Simulation summary

Q: What does PBE0 give for Sn$_2$PbSiO$_8$ (Imm2) (cell parameters taken from Sn$_2$GeSiO$_8$)?
A: The computed bandgap is 4.05 eV.

Q: What does BEEF-vdW give for Sc$_3$CuIn$_3$Si$_2$ (P$\bar{6}$2m)?
A: The mean atomic volume is 19.6 Å³ per atom.